crystal  case  functional  remark  log_10 k(100 °C) for barrier crossing by the adsorbed reactant (k in s⁻¹)  log_10 k(200 °C) for barrier crossing by the adsorbed reactant (k in s⁻¹)  log_10 k(300 °C) for barrier crossing by the adsorbed reactant (k in s⁻¹)  log_10 k(400 °C) for barrier crossing by the adsorbed reactant (k in s⁻¹)
low-cristobalite SiO₂(101) carrying 4.9 single (Q³) SiOH groups per 100 Å²  reaction Ge-O-H* + Ti(OMe)4 → Ge-O-Ti(OMe)3* + MeOH (next cycle's ligand exchange; following O-H* + GeCl4 → O-GeCl3* + HCl and then O-GeCl3* + H2O → O-GeCl2(OH)* + HCl and then O-GeCl2(OH)* + H2O → O-GeCl(OH)2* + HCl and then O-GeCl(OH)2* + H2O → O-Ge(OH)3* + HCl; the grafted Ge is bonded to one O of the surface), 1.63 nm² supercell  transition-state theory on HSE06-D3(BJ)//r²SCAN+rVV10 with a ωB97M-V cluster correction  r2SCAN+rVV10 missed its lab check on barriers; the products lie above the transition state  4.7  6.3  7.3  8.0